TiSi2(010) [Cmcm]/rock-salt ThGe(100) stack by r²SCAN+rVV10 => ideal work of separation 2.15 J/m^2, minimum distance across the interface d_min 2.40 Å, contact potential difference Φ(film) − Φ(substrate) 0.400 eV
chalcopyrite CaGeN2(001) deposited on B2 TlCl(100) by r²SCAN+rVV10 with HSE06 band edges => valence band offset ΔE_v (positive if lower in the substrate) 0.696 eV, conduction band offset ΔE_c (positive if lower in the substrate) 2.44 eV
orthorhombic SrSn(010) deposited on tetragonal ScPO4(110) by r²SCAN+rVV10 with HSE06 band edges (remark: this method failed a lab check: a barrier's change between two metals on one substrate) => φ_Bn 0.846 eV, φ_Bp 5.86 eV
V on amorphous ZrO2 by r²SCAN (remark: a learned potential made the glass) => work function of the separated electrode 3.95 eV, unrelaxed work of separation 3.98 J/m^2
BiAl0.25Y0.75O3/KTaO3 on LaScO3(001) by a dielectric-dependent hybrid + SOC => valence band offset ΔE_v (positive if lower in the second layer) 0.807 eV, calculated bandgap of the first layer 3.56 eV, calculated bandgap of the second layer 3.65 eV
tetragonal CdAs2(100)/cubic AlAs(111)A stack by r²SCAN+rVV10 => ideal work of separation 0.894 J/m^2, minimum distance across the interface d_min 2.42 Å, interfacial dipole -0.865 eV
rhombohedral BaTiO3(11-20)/hexagonal CaP(10-10) stack by r²SCAN+rVV10 => ideal work of separation 1.21 J/m^2, minimum distance across the interface d_min 1.67 Å, interfacial dipole 1.15 eV
β-In0.25Al0.75GaO3/β-Ga1.75Al0.25O3 interface (substrate: β-Ga1.75Al0.25O3(010)) by a dielectric-dependent hybrid + SOC => conduction band offset ΔE_c (positive if lower in the first layer) -0.250 eV, calculated bandgap of the first layer 5.58 eV, calculated bandgap of the second layer 5.31 eV
Au(111)/Hf-terminated SrHfO3(010) by r²SCAN+rVV10 (remark: this method failed a lab check: a work of adhesion's change between two substrates) => ideal work of separation 0.980 J/m^2, work of adhesion (capped at twice the metal surface energy) 0.975 J/m^2, equilibrium wetting angle θ_eq 102 degrees
tetragonal TaO2(100) deposited on tetragonal Cu2ZnGeSe4(103) by r²SCAN+rVV10 with HSE06 band edges (remark: this method failed a lab check: a barrier's change between two metals on one substrate) => φ_Bn 0.333 eV, φ_Bp 0.462 eV
GaP0.3125As0.6875/Hg0.1875Zn0.1875Mg0.625S interface (substrate: GaAs(110)) by HSE06 + SOC (remark: this method failed a lab check: barrier for electrons) => conduction band offset ΔE_c (positive if lower in the first layer) -0.244 eV
α-Al(110) deposited on rhombohedral BaTiO3(11-20) by r²SCAN+rVV10 with HSE06 band edges (remark: this method failed a lab check: a barrier's change between two metals on one substrate) => φ_Bn 0.216 eV, φ_Bp 3.45 eV
Cr(110)/PbF2(111) by r²SCAN+rVV10 => film–substrate separation 1.58 Å
Ga0.3125Al0.6875P/Ga0.6875Al0.3125P interface (substrate: GaP(110)) by HSE06 + SOC => conduction band offset ΔE_c (positive if lower in the first layer) 0.231 eV, valence band offset ΔE_v (positive if lower in the second layer) -0.215 eV, calculated bandgap of the first layer 2.19 eV, calculated bandgap of the second layer 2.21 eV
cubic TiN(100)/orthorhombic CuSbS2(001) stack by r²SCAN+rVV10 => minimum distance across the interface d_min 2.58 Å, interfacial dipole -1.74 eV
cubic antiperovskite Sr3BiN(110) deposited on cubic KCl(100) by r²SCAN+rVV10 with HSE06 band edges => valence band offset ΔE_v (positive if lower in the substrate) 5.49 eV, conduction band offset ΔE_c (positive if lower in the substrate) -0.378 eV
hexagonal perovskite Ba5Nb4O15(0001)/cuprite Cu2O(111) stack by r²SCAN+rVV10 => ideal work of separation 1.06 J/m^2, minimum distance across the interface d_min 1.88 Å, interfacial dipole -2.29 eV
GaSb/Hg0.0625Zn0.9375Se0.125Te0.875 on GaSb(110) by HSE06 + SOC (remark: this method failed a lab check: barrier for electrons) => conduction band offset ΔE_c (positive if lower in the first layer) 0.276 eV
cubic ScPt(110)/trigonal Si3N4(10-10) stack by r²SCAN+rVV10 (remark: this method failed a lab check: work of separation) => ideal work of separation 3.10 J/m^2
Au(111) on ZnGa2O4(001) (spinel structure) by r²SCAN+rVV10 with HSE06 band edges => φ_Bn 1.91 eV
cubic HfN(100)/tetragonal K2HgO2(001) stack by r²SCAN+rVV10 (remark: this method failed a lab check: work of separation) => ideal work of separation 2.04 J/m^2
trigonal CaMg2N2(0001)/cubic SrS(100) stack by r²SCAN+rVV10 => ideal work of separation 0.552 J/m^2, minimum distance across the interface d_min 2.64 Å, interfacial dipole 0.477 eV
Rh on amorphous Al2O3 by r²SCAN (remark: a learned potential made the glass; this method failed a lab check: effective work function on HfO₂) => WF_eff 4.89 eV
bct In(101)/tetragonal MoO2(101) stack by r²SCAN+rVV10 => ideal work of separation 1.09 J/m^2, minimum distance across the interface d_min 2.43 Å
2D heterostructure PtSeS/PbI2 by r²SCAN+rVV10 => areal binding energy 10.7 meV/Å², interfacial distance 3.55 Å, interfacial dipole 0.118 eV
face-centered cubic Pt(100)/orthorhombic GeSe(100) stack by r²SCAN+rVV10 => minimum distance across the interface d_min 2.35 Å, interfacial dipole 1.56 eV
CoAl(110)/HfC(001) by r²SCAN+rVV10 => ideal work of separation 2.69 J/m^2, work of adhesion (capped at twice the metal surface energy) 2.69 J/m^2, equilibrium wetting angle θ_eq 89.7 degrees, film–substrate separation 2.15 Å
Ni2Rh (Cmcm) by r²SCAN => bulk modulus K 228 GPa
tetragonal Sm2O2Te(103) deposited on cubic InP(110) by r²SCAN+rVV10 with HSE06 band edges (remark: 4f levels left out) => valence band offset ΔE_v (positive if lower in the substrate) -0.222 eV, conduction band offset ΔE_c (positive if lower in the substrate) 0.422 eV
Fm-3m Au(100) on Pm-3m CsAu(110), fit 2 by r²SCAN+rVV10 (remark: this method failed a lab check: work of separation) => ideal work of separation 1.22 J/m^2
α-Ta(100)/MoSi2-type OsAl2(001) stack, lattice match 2 by r²SCAN+rVV10 (remark: this method failed a lab check: work of separation) => ideal work of separation 4.59 J/m^2
cubic BaSnO3(100) deposited on B1 MgO(100) by r²SCAN+rVV10 with HSE06 band edges => valence band offset ΔE_v (positive if lower in the substrate) -0.153 eV, conduction band offset ΔE_c (positive if lower in the substrate) -4.26 eV